Computed values

Sr2NaSiI [P4mm], +1% uniaxial strain along [001] | r2SCAN | min. optical phonon freq. at Γ (imag. as negative): 45.27 cm^-1
Mg2GeO4 [Fd-3m], +2% biaxial strain in the (110) plane, other dimensions held | PBEsol | min. optical phonon freq. at Γ (imag. as negative): 189.8 cm^-1 | mean electronic dielectric constant ε∞: 3.441 | polarization-averaged long-wavelength refractive index: 1.855; vs measured: unstrained Mg2GeO4 (spinel, Fd-3m): refractive index = 1.768 (at 589 nm)
In4ZnCdO8 [F-43m] | SevenNet-0 (machine-learned potential) | min. optical phonon freq. at Γ (imag. as negative): 69.46 cm^-1
BaSi [Cmcm] | PBE | min. optical phonon freq. at Γ (imag. as negative): 73.75 cm^-1
NbTaYLaO8 [P2] | MACE-MPA-0 (machine-learned potential) | min. optical phonon freq. at Γ (imag. as negative): 99.59 cm^-1
α′-InAg3 [Pm-3m], +2% uniaxial strain along [001] | MACE-MPA-0 (machine-learned potential) | min. optical phonon freq. at Γ (imag. as negative): 77.72 cm^-1
HfTiO4 [I-4m2], +1.6% biaxial strain in the (001) plane | MACE-MPA-0 (machine-learned potential) | min. optical phonon freq. at Γ (imag. as negative): -194.3 cm^-1
Al3B3N5P [P3m1] | PBE+D3(BJ) | min. optical phonon freq. at Γ (imag. as negative): 21.43 cm^-1 | mean electronic dielectric constant ε∞: 6.878 | polarization-averaged long-wavelength refractive index: 2.623
2H-WS2, +3% biaxial strain in the (0001) plane, other dimensions held | optB88-vdW | min. optical phonon freq. at Γ (imag. as negative): 20.86 cm^-1
Ca3PSb [Pmm2], -2.25% biaxial strain in the (010) plane | PBEsol | min. optical phonon freq. at Γ (imag. as negative): 57.07 cm^-1
ZnGa3 [Pm-3m] | PBEsol | min. optical phonon freq. at Γ (imag. as negative): 75.60 cm^-1
WGeC2 [P3m1] | PET-OMat-S (machine-learned potential) | min. optical phonon freq. at Γ (imag. as negative): 93.88 cm^-1